First-principles data

Formula, Symmetry, Case, Theory, Voronoi atomic spin population ρ [electrons]
monoclinic HfO2, P21/c, "C on O's site next to Nb on Hf's site, charge -2, spin 1/2, on the O site with 4 Hf at a mean 2.20 Å, about C1 symmetry, nucleus: O with 2 Hf at 2.03 to 2.09 Å and 1 Nb at 2.10 Å, 2.1 Å from the atom with the most spin", r²SCAN on HSE06 geometries, 0.037